First-principles data

Q: What does r2SCAN+rVV10 give for ZrGeF6 [Cmme, orthorhombic]?
A: The layer electron affinity is 2.37 eV, the layer thickness between outermost nuclei is 4.87 Å, the layer spacing in the crystal is 5.27 Å and the shortest contact between layers is 2.85 Å.

Q: What does r2SCAN give for a (010)-oriented Sc5TiZn6 surface [Cmmm, orthorhombic] (Sc2Zn2 termination above ScTiZn2)?
A: The surface energy is 1.41 J/m2.

Task: estimate the r2SCAN+rVV10 with HSE06 band edges result for interstitial Ge in α-GeTe [R3m] (in the growth that favours it most).
Answer: formation energy with Fermi level in mid gap 2.17 eV

Task: estimate the r2SCAN with HSE06 band edges result for interstitial H in AgBiSCl2 [Cmcm].
Answer: transition level above valence band (+1/0) 1.45 eV and transition level below conduction band (+1/0) 0.52 eV

Q: What does HSE06 give for the (Al_Si + Ni_i) complex in Si?
A: The binding energy (positive if they attract) (Fermi level at the valence band's top) is 0.78 eV, the binding energy (positive if they attract) (Fermi level at mid-gap) is 0.21 eV, the binding energy (positive if they attract) (Fermi level at the conduction band's bottom) is 0.10 eV and the binding energy (positive if they attract) (between neutral defects) is 0.78 eV.

Q: What does r2SCAN give for a (100)-oriented YPd2In surface [Fm-3m, cubic] (YIn termination above 2 Pd)?
A: The work function is 3.34 eV.

Task: estimate the r2SCAN result for Mo at infinite dilution in Ba2Mn3Sb2O2 [I4/mmm, tetragonal] (remark: it replaces Mn).
Answer: heat of solution at saturation 1.27 eV, change of volume -6.7 Å³ per solute atom and solute moment 2.1 μB

Task: estimate the r2SCAN with HSE06 band edges result for K_Ba in BaHf2O5 [C2/m, monoclinic] (position 2a, x/a = 0, y/b = 0, z/c = 0) (remark: further charges may be stable).
Answer: emission width at 300 K (electron capture at charge 0) 0.67 eV

Task: estimate the r2SCAN result for a (211)-oriented cubic ZnIn2S4 surface (a half layer of InS2 termination above ZnInS2).
Answer: filled surface states above valence top 1.58 eV and tensile surface stress averaged over directions -1.1 N/m

Q: What does r2SCAN+U give for a (010)-oriented TiVO4 surface [Cm, monoclinic] (TiVO4 termination above TiVO4, from the bulk band edges)?
A: The ionization energy is 5.76 eV.

Q: What does r2SCAN+rVV10 give for the (011) surface of NaAlI4 [Pnma] (ending in I over I and I, from the bulk band edges)?
A: The ionization energy is 6.55 eV.

Task: estimate the r2SCAN result for a (101)-oriented chalcopyrite MgSiAs2 surface (a half layer of As termination above Mg, from the bulk band edges).
Answer: electron affinity 3.30 eV

Q: What does r2SCAN with HSE06 band edges give for Si vacancy in Rb2Li2SiO4 [P-1] (in the growth that favours it most) (remark: further charges may be stable)?
A: The formation energy with Fermi level in mid gap is 3.00 eV.

Task: estimate the r2SCAN with HSE06 band edges result for Al_Sc in Sc2S3 [Fddd, orthorhombic] (16g position, fractional coordinates 0.12, 0.12, 0.04, growth environment where the defect forms most readily).
Answer: formation energy with Fermi level in mid gap 0.41 eV

Q: What does r2SCAN with HSE06 band edges give for F_Se in ordered Cd0.2Zn0.8Se [I-4m2, tetragonal] (2c site (0, 0.5, 0.25), most favorable growth conditions for this defect)?
A: The formation energy with Fermi level in mid gap is 1.00 eV.

Task: estimate the r2SCAN result for a randomly mixed alloy of Pb0.371Zn0.629Se [F-43m, cubic] (remark: The cell didn't keep the structure that is given, since its atoms moved up to 1.5 Å from their sites and it was strained by 8%, so its values are those of a distorted form).
Answer: mixing energy 34.7 meV/atom, interaction parameter 0.298 eV per shared site, density 6.13 g/cm³ and volume above Vegard's law -5.0 %

Task: estimate the r2SCAN result for a (401)-oriented MoSb2S surface [C2/m, monoclinic] (SbS termination above Mo).
Answer: outer atoms move out from slab middle (S) 0.03 Å and outer atoms move out from slab middle (Sb) 0.17 Å

Task: estimate the r2SCAN result for a (100)-oriented Co8Ge surface [I4/mmm, tetragonal] (a half layer of Co2Ge termination above Co).
Answer: moment within spheres of topmost atoms (Co) 1.99 μB

Task: estimate the r2SCAN with HSE06 band edges result for Cu_Mg in zinc blende MgS.
Answer: emission width at 300 K (electron capture at charge 0) 0.36 eV

Task: estimate the HSE06 result for a (100)-oriented Ag3FeF8 surface [P1, triclinic] (Ag termination above 4 F, from the bulk band edges).
Answer: ionization energy 7.99 eV

Q: What does r2SCAN+U give for the (001) surface of Co(VO)2(PO4)2 [P21/c] (ending in O over half a plane of P and 2 O)?
A: The surface energy is 1.60 J/m2.

Task: estimate the HSE06 result for O vacancy in Ca2HfZrO6 [P21/c] (site 4e at 0.35 0.04 0.25) (remark: further charges may be stable).
Answer: transition level above valence band (+2/+1) 3.63 eV, transition level below conduction band (+2/+1) 2.22 eV, transition level above valence band (+1/0) 4.51 eV and transition level below conduction band (+1/0) 1.34 eV

Task: estimate the r2SCAN+rVV10 result for CdC10N2H8I2 [Cmmm, orthorhombic].
Answer: layer electron affinity 3.77 eV, layer thickness between outermost nuclei 4.31 Å, layer spacing in the crystal 6.52 Å and shortest contact between layers 2.61 Å

Task: estimate the r2SCAN result for a (105)-oriented La5Ag4Zn surface [P4/mmm, tetragonal] (La5Ag4Zn termination above La5Ag4Zn).
Answer: tensile surface stress averaged over directions 0.8 N/m

Q: What does r2SCAN with HSE06 band edges give for F_Se in Cu3NbSe2S2 [Cmm2, orthorhombic]?
A: The emission width at 300 K (hole capture at charge 0) is 0.29 eV.

Task: estimate the r2SCAN+rVV10 result for GeSi2As3 [C2/m, monoclinic].
Answer: layer thickness between outermost nuclei 4.95 Å, layer spacing in the crystal 7.01 Å and shortest contact between layers 3.63 Å

Task: estimate the HSE06 result for palladium diffusing interstitially in zircon-type HfSiO4 (doubly positive).
Answer: migration barrier (along [0 0 1]) 0.94 eV

Task: estimate the HSE06 result for NpGeBr6 [C2/m].
Answer: calculated layer band gap 2.06 eV

Task: estimate the r2SCAN result for chlorine diffusing interstitially in zinc blende BAs (singly positive).
Answer: migration barrier (in all three dimensions) 1.65 eV

Q: What does r2SCAN give for a (100)-oriented Fe3Al2B2 surface [P2/m, monoclinic] (Al termination above Fe and FeAlB)?
A: The tensile surface stress averaged over directions is 2.5 N/m.

Task: estimate the r2SCAN result for ordered PbZr0.5Ti0.5O3 [R3m, rhombohedral].
Answer: formation energy -2.61 eV/atom

Q: What does DD-RSH-CAM give for F_O in orthorhombic Cs2SO4 (crystallographic site 4c, frac. coords. [0.44, 0.25, 0.59])?
A: The transition level above valence band (+1/-1) is 5.84 eV and the transition level below conduction band (+1/-1) is 4.08 eV.